Computed values

PET-OMAD-S (machine-learned potential) gives tetragonal NaLiTeO$_{4}$ [I$\bar{4}$, tetragonal] (uniaxial strain ∥ [110]: +2.4%, transverse dimensions constant) a minimum optical phonon frequency ω$_{min}$ at the Γ point (imaginary modes negative) of 138.4 cm-1.